Simulation summary

| Crystal | Theory | Shortest distance across the interface [angstrom] |
|---|---|---|
| BeSe(111)A (F-43m) grown on V2O5(001) (P21/m) | r²SCAN+rVV10 | 1.54 |